Task: estimate the MPB, on r²SCAN with the gap of HSE06 result for MgO₉Ti₄ (space group #2).
Answer: min. pitch of two adjacent waveguides operating at 450 nm 546 nm